Within r²SCAN+D3(BJ)-ATM+SOC, La4PAsSb2 in P2/m is found to have a density of states within about 0.2 eV of the Fermi level of 0.082 states/eV per atom.
Al₄Cu₅W in P4/mmm was studied in OFR2, where its density of states within about 0.2 eV of the Fermi level equals 0.241 states/eV per atom.
GeNi₃ in P6₃/mmc (+2.4% axial strain along [11̄00] at fixed cross-section) was studied in DFT-PBEsol, where its density of states within about 0.2 eV of the Fermi level equals 0.686 states/eV per atom, its energy relative to the unstrained cell equals 6.244 meV/atom and its uniaxial stress, positive in tension equals 7.371 GPa.
Within LDA (VWN), Fe2CoGe in P4/mmm is found to have a density of states within about 0.2 eV of the Fermi level of 1.018 states/eV per atom, a mean Fermi velocity of 1.747 10⁵ m/s, a spin polarisation near the Fermi level of -72.08 % and a largest spin moment on one atom of 2.272 μB.
Within DFT (LDA), C₃Mo₂NbW₃ in P3m1 is found to have a density of states within about 0.2 eV of the Fermi level of 0.466 states/eV per atom.
AsCdNU in R3̄m was studied in DFT-PBEsol, where its density of states within about 0.2 eV of the Fermi level equals 1.097 states/eV per atom and its spin polarisation near the Fermi level equals 70.17 %.
Al₃RuTa₂ in R3̄m was studied in DFT-HSE06, where its density of states within about 0.2 eV of the Fermi level equals 0.546 states/eV per atom, its shear modulus (Hill average) equals 113.2 GPa, its Young's modulus (Hill average) equals 285.3 GPa, its elastic constant C11 equals 322.9 GPa, its elastic constant C12 equals 119.4 GPa and its elastic constant C13 equals 131.9 GPa.
AuGa₆La in P4/mmm (P = 10 GPa) was studied in TM (remark: doubtful: the cell isn't fully relaxed), where its density of states within about 0.2 eV of the Fermi level equals 0.238 states/eV per atom.